Computed values

Crystal & Symmetry & System & Functional & Remark & Result & experimental value \\
\hline
GaScO$_{3}$ & Pm-3m & - & PBE & - & directional harmonic mean hole mass ⟨1/m$_{h}$*⟩⁻¹ 0.687 m_e; G$_{H}$ 90.19 GPa; modulus of elasticity (Hill average) 232.7 GPa; elastic stiffness constant C$_{11}$ 339.7 GPa; elastic stiffness constant C$_{12}$ 107.3 GPa & - \\
KLiO & I4/mmm & - & PBE & doubtful & directional harmonic mean hole mass ⟨1/m$_{h}$*⟩⁻¹ 4.325 m_e & - \\
natroxalate (NaCO2) & - & -1% uniaxial strain parallel to [010] & PBEsol & doubtful & directional harmonic mean hole mass ⟨1/m$_{h}$*⟩⁻¹ 5.655 m_e & - \\
TiSn2S6 & P-3m1 & +2.4% biaxial strain in the (0001) plane & LDA & doubtful: the gap is so narrow that the bands may be inverted & directional harmonic mean hole mass ⟨1/m$_{h}$*⟩⁻¹ 0.732 m_e & - \\
Hf$_{2}$CaO$_{5}$ & Cmcm & +1.5% biaxial strain in the (001) plane, other dimensions held & r²SCAN & doubtful & directional harmonic mean hole mass ⟨1/m$_{h}$*⟩⁻¹ 1.557 m_e & - \\
Mn$_{2}$CaO$_{4}$ & C2/c & - & WC & - & directional harmonic mean hole mass ⟨1/m$_{h}$*⟩⁻¹ 1.877 m_e; largest local magnetic moment (spin contribution) 3.551 Bohr magnetons & Mn2CaO4 (orthorhombic, Pbcm): ordered moment 3.6 μB (for Mn, 4.2 K) \\
SnAl$_{2}$MgO$_{6}$ & R32 & at 4 GPa & optB86b-vdW & - & directional harmonic mean hole mass ⟨1/m$_{h}$*⟩⁻¹ 0.699 m_e & - \\
GeSi$_{9}$ & Cm & -2% uniaxial strain along [010] & LAK & - & directional harmonic mean hole mass ⟨1/m$_{h}$*⟩⁻¹ 0.227 m_e & - \\
Al$_{3}$GaN$_{4}$ & Pm & -2% uniaxial strain along [100] & PBE+D3(BJ) & - & directional harmonic mean hole mass ⟨1/m$_{h}$*⟩⁻¹ 0.644 m_e & - \\
Sn$_{2}$Zn$_{2}$P$_{3}$As & C2 & +2% biaxial strain in the (010) plane & PBE & doubtful: the gap is so narrow that the bands may be inverted & directional harmonic mean hole mass ⟨1/m$_{h}$*⟩⁻¹ 0.117 m_e & - \\
ZrP$_{2}$S$_{6}$ & Fdd2 & +1.2% biaxial strain in the (100) plane & PBEsol & - & directional harmonic mean hole mass ⟨1/m$_{h}$*⟩⁻¹ 1.514 m_e; E$_{strain}$ 0.817 meV/atom; mean in-plane stress σ$_{∥}$ (positive = tensile) 0.448 GPa & - \\
Ruddlesden-Popper Zr$_{2}$Ba$_{3}$S$_{7}$ & I4/mmm & -2.4% biaxial strain in the (001) plane, other dimensions held & r²SCAN+D3(BJ)-ATM & - & directional harmonic mean hole mass ⟨1/m$_{h}$*⟩⁻¹ 0.823 m_e; E$_{strain}$ 17.49 meV/atom; mean in-plane stress σ$_{∥}$ (positive = tensile) -4.682 GPa & - \\
MgSn$_{3}$O$_{4}$ & P4mm & - & PBE+D3(BJ) & - & directional harmonic mean hole mass ⟨1/m$_{h}$*⟩⁻¹ 1.110 m_e & - \\
Sn$_{2}$SSe & Amm2 & - & r²SCAN+rVV10 & - & directional harmonic mean hole mass ⟨1/m$_{h}$*⟩⁻¹ 0.106 m_e & - \\
Sc$_{2}$Cd$_{3}$O$_{6}$ & R3m & - & LDA & - & directional harmonic mean hole mass ⟨1/m$_{h}$*⟩⁻¹ 0.792 m_e & - \\
GeSiO4 & P63 & at 3 GPa & PBEsol & - & directional harmonic mean hole mass ⟨1/m$_{h}$*⟩⁻¹ 2.012 m_e & - \\
delafossite ScCuO2 & R-3m & at 3 GPa & PBEsol & doubtful & directional harmonic mean hole mass ⟨1/m$_{h}$*⟩⁻¹ 0.869 m_e & - \\
YTlTe$_{2}$ & I4/mcm & - & LDA & doubtful & directional harmonic mean hole mass ⟨1/m$_{h}$*⟩⁻¹ 0.226 m_e & - \\
ZnAu$_{2}$SiS$_{4}$ & I-42m & at 4 GPa & r²SCAN & - & directional harmonic mean hole mass ⟨1/m$_{h}$*⟩⁻¹ 0.362 m_e & - \\
Ga$_{3}$InSc$_{2}$N$_{6}$ & Pm & +1.5% biaxial strain in the (010) plane & PBEsol & doubtful: the gap is so narrow that the bands may be inverted & directional harmonic mean hole mass ⟨1/m$_{h}$*⟩⁻¹ 0.515 m_e & - \\
ZnPbS$_{2}$ & R-3m & -3% biaxial strain in the (0001) plane & rev-vdW-DF2 & - & directional harmonic mean hole mass ⟨1/m$_{h}$*⟩⁻¹ 0.324 m_e; E$_{strain}$ 13.20 meV/atom; mean in-plane stress σ$_{∥}$ (positive = tensile) -2.841 GPa & - \\
aluminum chloride & C2/m & at 1 GPa & PBE+D3(BJ) & - & directional harmonic mean hole mass ⟨1/m$_{h}$*⟩⁻¹ 1.454 m_e & - \\
NbBiPb$_{2}$O$_{6}$ & Amm2 & on the lattice of Ba2BiNbO6 & r²SCAN+rVV10 & - & directional harmonic mean hole mass ⟨1/m$_{h}$*⟩⁻¹ 0.593 m_e & - \\
SnSi5Ge6 & C2 & +2% uniaxial strain along [010] & PBE & - & directional harmonic mean hole mass ⟨1/m$_{h}$*⟩⁻¹ 0.090 m_e; E$_{strain}$ 2.824 meV/atom; uniaxial stress (tension positive) 1.968 GPa & - \\
anti-K2NiF4-type Ca$_{4}$As$_{2}$O & - & -1% uniaxial strain along [001] & PBEsol & - & directional harmonic mean hole mass ⟨1/m$_{h}$*⟩⁻¹ 0.387 m_e; E$_{strain}$ 0.807 meV/atom; uniaxial stress (tension positive) -1.097 GPa & - \\
Sn3GeSi2N8 & Pm & -1% biaxial strain in the (100) plane & PBE & doubtful & directional harmonic mean hole mass ⟨1/m$_{h}$*⟩⁻¹ 1.512 m_e & - \\
Be3ZnO4 & Amm2 & +2.4% shear strain between [001] and [010] & PBEsol & - & directional harmonic mean hole mass ⟨1/m$_{h}$*⟩⁻¹ 1.334 m_e; E$_{strain}$ 0.768 meV/atom; stress in shear 1.218 GPa & - \\
PbCdSSe & R3m & at 2 GPa & r²SCAN+D3(BJ) & - & directional harmonic mean hole mass ⟨1/m$_{h}$*⟩⁻¹ 0.431 m_e & - \\
monoclinic K$_{4}$TiCO$_{6}$ & C2 & - & PBEsol & doubtful & directional harmonic mean hole mass ⟨1/m$_{h}$*⟩⁻¹ 2.543 m_e & - \\
Al$_{2}$AsSbO$_{8}$ & P222 & on the lattice of Al2AsPO8 & PBE+D3(BJ) & - & directional harmonic mean hole mass ⟨1/m$_{h}$*⟩⁻¹ 3.663 m_e & - \\
Al$_{4}$P$_{2}$AsSb & Cm & - & PBE & - & directional harmonic mean hole mass ⟨1/m$_{h}$*⟩⁻¹ 0.256 m_e & - \\
InAl$_{5}$N$_{6}$ & P4/mmm & - & r²SCAN & - & directional harmonic mean hole mass ⟨1/m$_{h}$*⟩⁻¹ 0.449 m_e & - \\